Computed values

Q: What does r²SCAN give for Pd at the Al position in zinc-blende AlN (on 1 of 27 sublattice sites)?
A: The energy of substitution is 7.2 eV.

Q: What does GGA-PBEsol give for Pb at the Cu position in Cu1 Pt7 (Fm-3m) (on 1 of 4 sublattice sites) (remark: doubtful)?
A: The energy of substitution is 0.4 eV.

Task: estimate the LDA result for Y at the Mg position in hexagonal MgB2 (on 1 of 8 sublattice sites) (remark: doubtful: it includes the strain energy of another functional's geometry).
Answer: energy of substitution -1.8 eV

Q: What does r2SCAN+SOC give for Pt at the In position in chalcopyrite AgInTe2 (on 1 of 8 sublattice sites) (remark: doubtful: it includes the strain energy of another functional's geometry)?
A: The energy of substitution is 1.9 eV.

Q: What does optB88-vdW give for As at the Mn position in orthorhombic MnAl6 (on 1 of 4 sublattice sites) (remark: doubtful: it includes the strain energy of another functional's geometry)?
A: The energy of substitution is 2.6 eV.

Q: What does GGA-PBEsol give for Pb at the Bi position in Bi1 Sc4 Te3 (I4/mmm) (on 1 of 4 sublattice sites)?
A: The energy of substitution is 0.4 eV.

Q: What does r²SCAN give for As at the Si position in C1 Sc3 Si1 (Pm-3m) (on 1 of 7 sublattice sites)?
A: The energy of substitution is -0.6 eV.

Task: estimate the r2SCAN+rVV10 result for Hg at the Al position (site 2 of 2) in Al2 Ca1 O4 (P2_1/m) (on 1 of 16 sublattice sites).
Answer: energy of substitution 11.2 eV

Q: What does r²SCAN give for In at the Mg position in Ge4 Ir3 La2 Mg1 (P-4m2) (on 1 of 4 sublattice sites)?
A: The energy of substitution is 0.4 eV.

Task: estimate the HSE result for Zn at the As position in As1 La1 Pt1 (P6_3/mmc) (on 1 of 12 sublattice sites).
Answer: energy of substitution 2.1 eV

Q: What does HSE give for Li substituting for Cu (next to 2 Ag and 10 Cu) in NiAg2Cu5 (Pmmm) (1 in 20)?
A: The energy of substitution is -0.4 eV.

Q: What does MACE-MPA-0 (machine-learned potential) give for C at the Be position in zinc-blende BeSe (F-43m) (on 1 of 27 sublattice sites)?
A: The energy of substitution is 5.9 eV.

Q: What does GGA-PBEsol give for Bi at the Se position in Ag2 Be1 Ge1 Se4 (I-4) (on 1 of 16 sublattice sites) (remark: doubtful)?
A: The energy of substitution is 1.9 eV.

Q: What does SOGGA give for Sc at the Zn position in Zn2SiO4-II (on 1 of 8 sublattice sites)?
A: The energy of substitution is -2.7 eV.

Task: estimate the PET-OMat-S (machine-learned potential) result for As at the Mo position (site 1 of 2) in Mo1 N1 (P31c) (on 1 of 24 sublattice sites).
Answer: energy of substitution 4.3 eV

Q: What does GGA-PBEsol give for Au at the Ag position in Ag2 Mg13 (P-1) (on 1 of 6 sublattice sites)?
A: The energy of substitution is -0.9 eV.